crystal  functional  interface energy [J/m²]
GdSi contact on AlGaAs2 (001)  DFT-r2SCAN  -0.17
ScPd2Ga contact on F-terminated diamond (110)  DFT-r2SCAN  -3.46
LaC2 contact on 4H-SiC (000-1)  DFT-r2SCAN  1.89
BeCu contact on AlN (000-1)  DFT-r2SCAN  1.78
TiSi2 contact on Si (001), with segregated Hf  DFT-r2SCAN  1.22
TaIr3 on SiGe(001)  DFT-r2SCAN  0.28
V2Ga5 contact on ZnO (000-1)  DFT-r2SCAN  1.28
CuGa2 contact on GaAs (001)  DFT-r2SCAN  0.80
PdAs2 contact on 3C-SiC (110)  DFT-r2SCAN  2.26
Ni3B contact on Si (001)  DFT-r2SCAN  0.08
YIr2 contact on α-Ga2O3 (11-20)  DFT-r2SCAN  -1.40
Zn contact on ZnS (001)  DFT-r2SCAN  0.73
Ni3B contact on H-terminated diamond (111)  DFT-r2SCAN  1.35
Cr on InP(001)  DFT-r2SCAN  0.91
PtTe2 contact on GaN (000-1)  DFT-r2SCAN  1.59
HfPd3 contact on AlGaN2 (0001)  DFT-r2SCAN  1.61
Cr contact on SiGe (001)  DFT-r2SCAN  1.05
NiSi on Si(111), with segregated Be  DFT-r2SCAN  1.19
LaPd5 contact on 3C-SiC (110)  DFT-r2SCAN  1.08
PtBi contact on 6H-SiC (0001)  DFT-r2SCAN  0.65
YTe contact on 6H-SiC (000-1)  DFT-r2SCAN  1.38
Mo contact on CdTe (001)  DFT-r2SCAN  1.59
ZrCr2 contact on CdTe (001)  DFT-r2SCAN  0.38
MgIn contact on 4H-SiC (0001)  DFT-r2SCAN  1.47